| Formula | Symmetry | Method | Result |
|---|---|---|---|
| orthorhombic Al2 As2 Ga1 P1 | Imm2 | GGA-PBE | hole mass (harmonic mean over directions) 0.219 m_e |
| CaF2-type nickel disilicide | - | GGA-PBE | density of states within about 0.4 eV of the Fermi level 0.295 states/eV per atom |